DFT results

We ran r2SCAN on one impact of a neutral 50 eV Ar atom on Cl-terminated Si₀.₅Ge₀.₅(100)-(2×1) (one Cl per dimer atom) (normal incidence, aimed 0.1 Å from the highest atom (Cl), path passing 0.10 Å from Cl 2.0 Å above the top and 0.75 Å from Ge at the top, slab at 0 K, at peak force on the projectile) (remark: not checked against measurements; one trajectory, not a mean) and found that its potential energy change ΔE_pot from the resting slab and far-off projectile is 26.58 eV.
When B on Al's site next to Zr on Al's site in wurtzite AlN [P63mc] (charge +1, C1 symmetry, local vibrational mode: the 3rd highest of 3 found about its light atoms, mostly of atoms other than the defect's B, in a phonon gap) is calculated with HSE06 at r2SCAN's lattice (remark: its lab check passed, but had no case like this; the structure may be metastable in r2SCAN; the defect has a further local mode, which wasn't calculated), the harmonic wavenumber ν̃ is 593 1/cm.
When an ordered monolayer of the alkyne C14H26 (R-C≡CH → RCC* + ½ H2, R = dodecyl) on adsorbate-free Ag(111) surface (1-molecule cell, 4.63 molecules/nm²) is calculated with rev-vdW-DF2, the n(gauche) for the tail bonds is 0 per cell, the average number of bonds to the surface is 3 per molecule and the mean C_ads–Ag_surf bond length is 2.30 Å.
When an Al_Hf-W_Hf pair in m-HfO₂ (most stable configuration of each charge state) is calculated with HSE06 (remark: the supercell may bias an open shell's anisotropy; not checked against measurements), the slope of the defect formation energy versus biaxial strain in the (001) plane (tensile positive) for charge state 0 is 289 meV/% and the strain derivative of the defect formation energy under uniaxial tension along [100], charge state 0 is 57 meV/%.
When an Al_Y-N_O pair in cubic Y₂O₃ [#206] (charge +2, spin 1/2, on the Y site with 6 O at a mean 2.28 Å, about C1 symmetry, nucleus: Y with 6 O at 2.19 to 2.54 Å, 3.47 Å from the atom with the most spin) is calculated with PBEsol on HSE06 geometries, the site spin magnetisation (Voronoi-cell integration) is 0.006 electrons.
We ran r2SCAN+rVV10 on initially clean α-Al₂O₃(11̄02) after 1:2 replacement of oxygen by fluorine (1.6 O nm⁻² replaced) (simulation cell with a 1.22 nm² cross-section parallel to the surface) (remark: a rebuilt layer, which a real surface needn't reach) and found that its highest occupied state of the slab's upper half relative to the vacuum level is -7.36 eV and its CBM of the slab's upper half vs. vacuum is -2.18 eV.
We ran PBEsol on rescaled r2SCAN geometries on (100) cleavage through a layer of interstitial O in TiN [#225] (O at 2.79 atoms per nm² = 1 per 4 primitive cells of the plane, no net charge, fracture between atomic planes spaced 2.12 Å, Ti+N-terminated on both sides) (remark: not checked against measurements) and found that its change in work of separation per O solute atom vs. the undoped crystal, without surface relaxation is -2.37 eV, its maximum traction under rigid separation (estimated at the r2SCAN peak-traction opening) is 19.0 GPa and its estimated change in peak cohesive stress (σ_max − σ_max,pure)/σ_max,pure at the r2SCAN peak-traction opening is -43.3 %.
When the reaction SiF₃-OAl(OH)₂(H₂O) + HF (aqueous Si–O cleavage, Al silicate cluster model) (extra explicit waters: 3, etchant: 1 M, mechanism: associative) is calculated with ωB97M-V/SMD//B3LYP-D4 (remark: this method missed its lab check; includes the metal's uptake of water; the metal may hold too few waters; forms with a further bridge, which can be much lower, were left out), the Gibbs energy ΔG at 25 °C of the third intermediate (an adduct) referenced to infinitely separated reactants is -26.6 kJ mol⁻¹, the ΔG for forming the fourth intermediate, an adduct, from the isolated reactants at 25 °C is -33.5 kJ mol⁻¹, the G(TS5, Si–O cleavage) − G(separated reactants) at 25 °C is 4.0 kJ mol⁻¹ and the Gibbs free energy of the product complex relative to the separated reactants at 25 °C is -16.5 kJ mol⁻¹.
We ran DD-r2SCAN on a Li_Ga-Zn_Ga pair in α-GaN (net magnetization 1 μB (q = 0), 2 μB (q = -1), metastable geometry for q = -1) and found that its trap level Et − Ev (0/−) is 3.01 eV and its trap depth Ec − Et (0/−) is 0.68 eV.
When interstitial B in zinc-blende GaP [F-43m] (charge +1) is calculated with PBEsol (remark: from a small supercell, whose images affect the defect strongly), the distance between B and its 2 nearest P neighbours is 1.87 Å, the B–P bond-stretching stiffness for each of the 2 P atoms closest to B is 13.7 eV/Å², the distance between B and its nearest Ga neighbour is 1.98 Å and the bond-stretching force constant k between B and its nearest Ga neighbor is 12.9 eV/Å².
We ran r2SCAN on InAlP₂ (P-4m2) with 3.12% C substitution for P (6.8×10²⁰ cm⁻³) (ordered alloy supercell, periodic charge-neutral doping, pristine r2SCAN lattice constants) (remark: not checked against measurements) and found that its mean stress-free linear lattice strain is -0.487 %, its fractional change in the c lattice constant if the supercell were relaxed is -0.273 %, its lattice strain perpendicular to the c axis upon cell relaxation is -0.593 %, its dopant-induced linear strain normalized to dopant density is -7.15 Å3 and its theoretical bandgap shift caused solely by the dopants' lattice strain is -0.036 eV.
When the reaction Ge-Se + HF → Ge-F + H-Se of one molecule with one Ge-Se bond in glassy GeSe₂ (representative scissile bond of 2.38 Å, attacked Ge center 4-fold coordinated by Se, departing Se 2-fold by Ge with a bond angle of 80°) is calculated with PBE0-D3(BJ) on r2SCAN+rVV10 geometries (remark: the same calculation in r2SCAN+rVV10 missed its lab check on reaction energies; a learned potential made the glass), the ΔEr with respect to the isolated gas molecule and the empty glass host (exothermic if < 0) is 0.40 eV.